{"compound": "Al3Sc (scandium trialuminide)", "space_group": "Pm-3m", "system": "Re-for-Sc substitution (ReSc)", "method": "r²SCAN", "remark": "not checked against measurements", "solution energy of Re relative to bulk Re and bulk Sc [eV]": 2.56}
{"compound": "TiC (titanium monocarbide)", "space_group": "Fm-3m", "system": "Nb-for-Ti substitution (NbTi), rich limits from the elemental reference phases or the onset of spontaneous vacancy formation, neglecting secondary compound phases", "method": "r²SCAN", "remark": "not checked against measurements", "dissolution energy of Nb from bulk Nb (Ti-rich) [eV]": -1.01, "dissolution energy of Nb from bulk Nb (C-rich) [eV]": -1.81}
{"compound": "amorphous In2O3", "system": "one H2O molecule, at one cell's lowest site, centred 2.22 Å from the nearest atom of the undisturbed glass, closest contact H to O 1.37 Å", "method": "PBE0-D3(BJ) on r²SCAN+rVV10 geometries", "remark": "not checked against measurements; a learned potential made the glass; for the intact gas, which may also react with the glass", "gas insertion energy E_ins (w.r.t. the free gas, negative for binding) [eV]": -1.04}
{"compound": "a-MgSiO3", "system": "one He atom, lowest-energy solute site in one amorphous cell, centred 2.37 Å from the nearest atom of the solute-free host, minimum solute–host separation r(He–O) = 2.48 Å", "method": "PBE0-D3(BJ) on r²SCAN+rVV10 geometries", "remark": "not checked against measurements; a learned potential made the glass", "gas insertion energy E_ins (w.r.t. the free gas, negative for binding) [eV]": 0.09}
{"compound": "IrAl", "space_group": "Pm-3m", "system": "Rh-for-Ir substitution (RhIr)", "method": "RPBE on r²SCAN geometries", "remark": "not checked against measurements", "solution energy of Rh relative to bulk Rh and bulk Ir [eV]": -0.31}
{"compound": "WN (tungsten mononitride)", "space_group": "Pm-3m", "system": "Re-for-W substitution (ReW)", "method": "PBEsol on r²SCAN geometries", "remark": "not checked against measurements", "solution energy of Re relative to bulk Re and bulk W [eV]": 0.73}
{"compound": "amorphous GeO2", "system": "one HF molecule, at one cell's lowest site, centred 2.54 Å from the nearest atom of the undisturbed glass, closest contact H to O 1.59 Å", "method": "r²SCAN+rVV10", "remark": "not checked against measurements; a learned potential made the glass", "gas insertion energy E_ins (w.r.t. the free gas, negative for binding) [eV]": -0.64, "ZPE correction to the solution energy [eV]": 0.08}
{"compound": "Ti2CN", "space_group": "I4_1/amd", "system": "B bound to the N vacancy, CN = 6 (Ti) around B, one C moved to an N site, incl. vacancy formation, B ref. α-rhombohedral B, removed N ref. pure element", "method": "PBEsol on rescaled r²SCAN geometries", "remark": "not checked against measurements", "heat of solution without zero-point correction [eV]": 2.99}